DFT results

| formula | symmetry | case | theory | work function φ [eV] |
|---|---|---|---|---|
| (0001)-oriented PaPt5 surface | P-3m1 | - | r2SCAN | 5.4 |
| (10-10)-oriented Co15Ga2Sm2 surface | R-3m | - | r2SCAN | 4.0 |
| (310)-oriented BiSc3Te2 surface | Cmcm | - | PBEsol | 4.0 |
| (111)-oriented Pd2SiTm surface | Pnma | - | r2SCAN | 3.9 |
| (103)-oriented Si4Th5 surface | P4_12_12 | - | r2SCAN | 3.1 |
| (151)-oriented Ni5Ta surface | Cmmm | spin-paired calculation | r2SCAN | 4.7 |
| (105)-oriented B2Co2Hf surface | I4/mmm | spin-paired calculation | r2SCAN | 4.3 |
| (0001)-oriented Cu2P2Zr surface | P-3m1 | - | r2SCAN | 4.5 |
| CuTi2S4 | R-3m | (01-18) surface | r2SCAN | 4.8 |
| (112)-oriented Ga3Nb5 surface | I4/mcm | - | r2SCAN | 3.8 |
| (103)-oriented LaPd2Sb2 surface | P4/nmm | - | r²SCAN+rVV10 | 4.2 |
| TaMo2 | I4/mmm | (116) surface | r²SCAN+rVV10 | 4.0 |
| TiRhGe | Ima2 | (110) surface | r2SCAN | 4.1 |
| (102)-oriented orthorhombic Ge2Mo surface | - | - | r2SCAN | 4.5 |
| (0001)-oriented Li4Mg surface | R-3m | - | r²SCAN+rVV10 | 3.3 |
| Zr5Pb3 | P63/mcm | (11-22) surface | r2SCAN | 3.8 |
| (110)-oriented B2Pd13 surface | P-1 | - | RPBE | 4.4 |
| (021)-oriented CaCd2Hg surface | Cmcm | - | r2SCAN | 3.7 |
| (11-20)-oriented Co2Mn3 surface | R-3m | - | r2SCAN | 4.5 |
| PaZr2 | Cmcm | (130) surface | r²SCAN+rVV10 | 3.9 |
| (131)-oriented BiGeLa surface | Cmcm | - | r²SCAN+rVV10 | 3.7 |
| (10-10)-oriented Bi3CuZr5 surface | P6_3/mcm | - | r²SCAN+rVV10 | 4.1 |
| (001)-oriented GaMg2Pt2 surface | Immm | - | r2SCAN | 3.2 |
| (30-31)-oriented Ag2BaPd3 surface | P6/mmm | - | r2SCAN | 3.7 |